According to one-shot HSE06 on r2SCAN+rVV10 orbitals and geometries, a free-standing (100) slab of polar orthorhombic (Pca21) Hf<sub>0.5</sub>Zr<sub>0.5</sub>O<sub>2</sub> with 6 cation layers (c the polar axis, planes alternately Hf and Zr, 1×2 in-plane supercell, bare, 1 Hf replaced by Mg and 1 missing O per 51 Å² cell, dopants in the middle layers) (remark: not checked against measurements; the doped film is only metastable; includes a rearrangement of a face) has a Mg dopant solution energy vs. rock-salt MgO taken in and monoclinic HfO<sub>2</sub> expelled of 1.386 eV per Mg. According to one-shot HSE06 on r2SCAN+rVV10 orbitals and geometries, a substrate-free ZrO<sub>2</sub> film 6 cation layers thick, cut parallel to the (101) plane of the tetragonal P42/nmc crystal (indexing cell: 3.6 × 3.6 × 5.2 Å, surfaces: bare, defects per 45 Å² cell: 1 Mg_Zr and 1 V_O, dopant position: outermost cation layer) (remark: not checked against measurements) has a Mg dopant solution energy vs. rock-salt MgO taken in and monoclinic ZrO<sub>2</sub> expelled of 0.024 eV per Mg.